Calculated properties

## BaPbO2S in P4/mmm
MACE-MPA-0 (machine-learned potential) results
lowest optical phonon at the zone centre (negative if imaginary): -179.1 cm⁻¹

## SnSi4C5 in R3m
PET-OMAD-S (machine-learned potential) results
lowest optical phonon at the zone centre (negative if imaginary): 98.06 cm⁻¹

## Ge5Si7 in P3m1
GGA-PBE results
lowest optical phonon at the zone centre (negative if imaginary): 48.18 cm⁻¹

## GeSe (germanium selenide), sheet, both in-plane lattice constants changed by +3%
PET-OMat-S (machine-learned potential) results
lowest optical phonon at the zone centre (negative if imaginary): 69.54 cm⁻¹

## LiAlSe2 (lithium aluminum selenide) in R3m
GGA-PBEsol results
lowest optical phonon at the zone centre (negative if imaginary): 52.71 cm⁻¹

## YCd3 in Fm-3m, at 2 GPa
optB88-vdW results
lowest optical phonon at the zone centre (negative if imaginary): 103.3 cm⁻¹

## GeSi3 in P3m1
GFN1-xTB (tight binding) results
lowest optical phonon at the zone centre (negative if imaginary): 76.36 cm⁻¹

## NbMo in Cmmm, under 4 GPa
MACE-MPA-0 (machine-learned potential) results
lowest optical phonon at the zone centre (negative if imaginary): 181.2 cm⁻¹

## SrMgSe2 in R-3m, (0001) in-plane biaxial strain of -0.75%
PET-OMat-S+D3(BJ) (machine-learned potential) results
lowest optical phonon at the zone centre (negative if imaginary): 120.0 cm⁻¹

## ZrTiPd2Sn2 in P-4m2, under 2 GPa
GGA-PBEsol results
lowest optical phonon at the zone centre (negative if imaginary): 102.7 cm⁻¹

## WS3 (tungsten trisulfide) in Pm-3m, (111) biaxial strain, ε∥ = +2.4%, ε⊥ = 0
PET-OMAD-S (machine-learned potential) results
lowest optical phonon at the zone centre (negative if imaginary): -60.17 cm⁻¹

## Co3S4 in Fd-3m
MACE-MPA-0 (machine-learned potential) results
lowest optical phonon at the zone centre (negative if imaginary): 108.5 cm⁻¹